First-principles data

Within r2SCAN on r2SCAN+rVV10 geometries, the reaction Si-N + CH3OH → Si-OCH3 + H-N of one molecule with one Si-N bond in amorphous Si2N2O (at one 1.75 Å bond picked as typical, with the attacked Si bonded to 1 O and 3 N, and the leaving N to 3 Si at angles of 87° and 134° to the bond) (remark: not checked against measurements; a learned potential made the glass; other bonds change too) is found to have an energy of the molecule beside the bond before it reacts (relative to the free gas and the empty glass) of -0.18 eV.
The reaction HfH3* + F* → Hf vacancy + HfH3F(g) at a top Hf atom (originally bonded to 6 F; already out on the surface, 6.3 Å from its lattice site) on fluorinated monoclinic HfO2(-111), with 18.3 F per nm² (in a rebuilt form of the surface, 1.31 nm² cell) was studied in rev-vdW-DF2//r2SCAN+rVV10 (remark: not checked against measurements; includes a rearrangement of the surface; the surface has many rebuilt forms, and lower ones may exist; the surface is metastable, as it has a lower form), where its desorption energy of the etch product equals 2.90 eV.